First-principles data

YTlSeTe (R3m, no. 160), neutral yttrium vacancy, vs. pure elements, 28 atoms/cell | r2SCAN meta-GGA | defect formation energy: 7.2 eV
V3B3C(001) (Cmcm, no. 63), d_slab = 4.4 Å | r2SCAN meta-GGA | calculated band gap: 0.0 eV
D03 Fe3Ga, aluminum atom occupying a gallium lattice site, substitution level 1/8 | r2SCAN meta-GGA | cell length a: 5.792 Å | avg. dopant–NN distance (8 neighbors): 2.510 Å | relative change in volume per atom: -0.152 %
Cd3ZnS2Se2 (Amm2), neutral S vacancy (4-fold site), 32-atom cell, from the pure elements | DFT-LDA (remark: doubtful: it includes the strain energy of another functional's geometry) | defect formation energy: 1.8 eV